Calculated properties

orthorhombic aluminium molybdate(100) surface, outermost layer O, subsurface O and MoO
functional: DFT-r2SCAN
height of occupied surface states above the valence-band maximum (VBM): 0.43 eV
scalar surface stress ½ Tr f (positive if tensile): 0.9 N/m

trigonal NiAuIn₂(101̄1) surface (P3̄m1), outermost layer a half layer of Ni, subsurface In
functional: DFT-r2SCAN
outward displacement of the outermost Ni atoms relative to the slab centre: -0.29 Å

tetragonal YBi(PO₄)₂ (I4̄m2), substitutional Mg impurity at the Y site, optimal growth conditions for forming the defect
functional: r2SCAN with HSE06 band edges
remark: further charges may be stable
formation energy in the 0 charge state with the Fermi level at the valence band maximum: 2.12 eV
formation energy in the -1 charge state with the Fermi level at the valence band maximum: 2.99 eV

C (Fd-3m), Ga migration by the interstitial mechanism, diamond-cubic, charge +1
functional: DFT-HSE06
migration barrier along [0 1 1]: 3.43 eV

rhombohedral NaLi₃BaB₆O₁₂(101̄1) surface (R3̄), outermost layer O, subsurface Li, B, O, O and 2 O
functional: DFT-r2SCAN
outward displacement of the outermost O atoms relative to the slab centre: -0.06 Å

rhombohedral Ca₄GeSi(011̄2) surface (R3̄m), outermost layer 2 Ca, subsurface GeSi, from the bulk band edges
functional: DFT-HSE06
EA: 2.12 eV

Ag3Sb (Pmm2), (010) surface, ending in half a plane of AgSb over 2 Ag
functional: DFT-r2SCAN
work function Φ: 4.81 eV

h-BN (P63/mmc), interstitial H next to interstitial H
functional: DFT-r2SCAN
remark: H_i–H_i(+2) is lower with its parts further apart
(2+/0) thermodynamic transition level above the valence band edge: 0.45 eV